rev-vdW-DF2//r2SCAN+rVV10 predicts that the reaction Ga* + F* + Hacnac(g) → Ga(acnac)* + HF(g) (acnac = 4-iminopent-2-en-2-olate) at a top Ga atom (originally bonded to 5 F) on fivefold-coordinated site on GaF3(01-12) (surface area of 2.01 nm² per cell) (remark: not checked against measurements) has a ΔE_uptake of the ligand of -1.17 eV.
HSE06-D3(BJ)//r2SCAN+rVV10 gives the reaction ZrBr3* + F* + SiBr4(g) → ZrBr4* + SiFBr3(g) at a top Zr atom (originally bonded to 6 F; already out on the surface, 6.4 Å from its lattice site) on m-ZrO2(-111) fluorinated to 18.0 F per nm² (rebuilt surface structure, A_cell = 1.33 nm²) (remark: not checked against measurements; a state may be metastable; the surface has many rebuilt forms, and lower ones may exist; the surface is metastable, as it has a lower form) a ΔE_uptake of the ligand of -0.11 eV.